Simulation summary

Crystal & Space group & Case & Method & Remark & Result \\
\hline
gamma′-Fe$_{4}$C & #221 & - & LAK & - & net spin moment 2.13 μB/atom \\
ordered In$_{0.625}$Al$_{0.375}$N & #156 & lattice parameters set to Ga$_{5}$Al$_{3}$N$_{8}$ values & r2SCAN & - & harmonic mean of the directional hole effective masses 0.709 m_e \\
BiAlO3 & R3m & - & r2SCAN+rVV10 & - & calculated lowest direct bandgap 3.401 eV \\
La2ScLuO6 & Pm & - & PBE & doubtful & harmonic mean of the directional hole effective masses 2.634 m_e \\